Simulation summary

- Ru5Cu2Al3 (P2/m): rSCAN calculated band gap Eg 0.0 eV
- Si4GeSn3 (Cm): GFN1-xTB (tight binding) average volume per atom 25 A^3/atom
- Ru₃Mn (P4/mmm): PBE E_f 0.1 eV/atom
- Rb2CdSnIBr5 (Pmmm): PBEsol DOS near EF (about ±0.2 eV) 0.036 states/eV per atom
- GaY₃N₄ (C2/m), pressure: 6 GPa: PBE lattice parameter along the a axis 10.98 Å, lattice parameter b 3.326 Å, lattice parameter c 5.849 Å, density 6.164 g/cm^3, mean NN distance 2.302 Å, mean distance d_avg of the 6 nearest atoms from the Y site 2.382 Å
- tetragonal WSi₂ (I4/mmm): PET-OMat-S (machine-learned potential) relative total energy (P6422 phase taken as zero) -66.97 meV/atom
- α-MoO₃, +1% [100] uniaxial strain: rev-vdW-DF2 strain energy Es -0.068 meV/atom, uniaxial stress σ (positive in tension) 0.232 GPa
- PdCoFe₂ (Cmmm), +2% (010) biaxial strain: PBEsol lattice parameter along the a axis 5.638 Å, lattice parameter b 12.52 Å, lattice parameter c 2.755 Å, density 9.464 g/cm^3, mean NN distance 2.425 Å, shortest center-to-vertex distance in the Fe coordination polyhedron 2.266 Å